| formula | case | functional | closest approach of the molecule's O to any surface Ti atom [Å] | closest approach of the molecule's C to any surface Ti atom [Å] | maximum relative elongation of the molecule's C–O bonds on adsorption [%] | Q_Bader(adsorbate) [e] |
|---|---|---|---|---|---|---|
| bare (100) face of TiN | butanal adsorbed, lateral cell area: 1.16 nm² | r2SCAN+rVV10 | 1.83 | 2.26 | 19 | -1.01 |